Calculated properties

## orthorhombic Cs2SnO2 (space group P212121, #19)
r²SCAN+rVV10 results
V/N: 27 A^3/atom

## Cs2NpPuSe4 (space group P2/m), 237Np Mössbauer spectrum
r²SCAN+rVV10 results
Np isomer shift relative to NpAl2: 23 mm/s

## monoclinic Ti2W2C3 (space group C2/m, #12)
DFT (r2SCAN) results
elastic constant C44: 160 GPa
elastic constant C55: 162 GPa
elastic constant C66: 186 GPa
elastic constant C15: 50.0 GPa
elastic constant C25: 4.7 GPa
elastic constant C35: 67.8 GPa

## tetragonal Cu2ZnSnS4 (space group P-42c, #112)
r²SCAN shifted to the HSE06 gap results
refractive index at 589 nm (E ⊥ c): 3.17
refractive index along the c axis at 589 nm: 3.10
experiment: Cu2ZnSnS4 (I-4): refractive index 2.817 (at 590.4 nm, 300 K, spectroscopic ellipsometry)

## trigonal KLiThBr6 (space group P-31c, #163)
r²SCAN+rVV10 results
E_above_hull: 24 meV per atom
energy of cohesion: 3.89 eV/atom
calculated density: 4.05 g cm⁻³
E_form (SOC): -1.909 eV/atom

## monoclinic La3Ni3Ru (space group C2/m, #12)
DFT (r2SCAN) results
La 5d projected DOS at the Fermi level (states/eV per La atom): 0.66
La 4f projected DOS at the Fermi level (states/eV per La atom): 0.064
Ni 3d projected DOS at the Fermi level (states/eV per Ni atom): 0.45
Ru 4d projected DOS at the Fermi level (states/eV per Ru atom): 0.90

## tetragonal ordered PdIn0.75Al0.25 (space group P4/mmm, #123)
DFT (r2SCAN) results
formation enthalpy: -0.6 eV/atom

## orthorhombic La2Au3Sb (space group Pmm2, #25)
hybrid DFT (HSE06) results
calculated Eg^SOC: 0.00 eV

## triclinic K2UAs2Se6 (space group P-1, #2)
hybrid DFT (HSE06) results
calculated band-gap energy: 2.3 eV

## tetragonal LaOs4B4 (space group P42/n, #86)
DFT (r2SCAN) results
elastic constant C16: 22.3 GPa

## tetragonal Co3CuAl4 (space group P4/mmm, #123)
DFT (r2SCAN) results
imaginary part of the interband dielectric function at 0.5 eV: 68
imaginary part of the interband dielectric function at 0.75 eV: 39
imaginary part of the interband dielectric function at 1 eV: 34
imaginary part of the interband dielectric function at 1.25 eV: 25
imaginary part of the interband dielectric function at 1.5 eV: 20
imaginary part of the interband dielectric function at 2 eV: 14

## monoclinic Sr2Ru2Ge2C (space group C2/m, #12)
DFT (r2SCAN) results
mean imaginary part of the interband dielectric function from 800 to 2500 nm: 16

## trigonal Cs4Ag6S5 (space group P31m, #157)
hybrid DFT (HSE06) results
calculated band-gap energy: 3.1 eV

## TiTaC2 (space group R-3m)
DFT (r2SCAN) results
mean Bader basin volume V_Bader of Ti: 7.9 Å³
mean Bader basin volume V_Bader of Ta: 10.5 Å³
mean Bader basin volume V_Bader of C: 12.1 Å³

## monoclinic Ca2In5Bi5 (space group C2/m, #12)
r²SCAN+rVV10 results
(ρλ)_max (worst transport axis): 78.3 ×10⁻¹⁶ Ω m²

## NaLiAc2Te4 (space group P2/m)
hybrid DFT (HSE06) results
calculated direct gap Eg^dir: 2.06 eV
calculated Eg^SOC: 1.82 eV
calculated direct gap Eg,dir with spin-orbit coupling included: 1.83 eV

## Sr2Pt3AgAs4 (space group P-4m2)
DFT (r2SCAN) results
per-atom electron population of the occupied Pt(5d) states: 9.0
EF-referenced center of mass of the occupied Pt 5d partial DOS: -3.55 eV
per-atom electron population of the occupied Ag(4d) states: 9.8
EF-referenced center of mass of the occupied Ag 4d partial DOS: -4.99 eV
per-atom electron population of the occupied As(4s) states: 1.8
EF-referenced center of mass of the occupied As 4s partial DOS: -11.34 eV

## tetragonal LaCoPN (space group P4/nmm, #129)
DFT (r2SCAN) results
electric field gradient Vzz at La: -5.00 ×10²¹ V/m²
η of the EFG at La: 0.00
magnitude of the La quadrupole coupling constant: 24.9 MHz
La NQR frequency ν_NQR (highest line): 5.33 MHz
electric field gradient Vzz at Co: -4.19 ×10²¹ V/m²
η of the EFG at Co: 0.00

## CdPd(CN)6 (space group Fm-3m)
DFT (r2SCAN) results
formation enthalpy: 0.5 eV/atom

## orthorhombic La6IrAg5 (space group Cmmm, #65)
DFT (r2SCAN) results
R at λ = 450 nm: 46 %
R at λ = 550 nm: 55 %
R at λ = 633 nm: 48 %
R at λ = 650 nm: 47 %

## Rb2PbCd2Se4 (space group C2/m)
hybrid DFT (HSE06) results
calculated band-gap energy: 2.0 eV

## orthorhombic YMg5Ir2 (space group Immm, #71)
DFT (r2SCAN) results
formation enthalpy: -0.4 eV/atom

## orthorhombic TaRhB3 (space group Cmcm, #63)
DFT (r2SCAN) results
elastic constant C44: 172 GPa
elastic constant C55: 187 GPa
elastic constant C66: 176 GPa

## Nb12Sn3Sb (space group Pmmm)
DFT (r2SCAN) results
avg. Bader charge (Nb): 0.34 e
avg. Bader charge (Sn): -0.98 e
avg. Bader charge (Sb): -1.15 e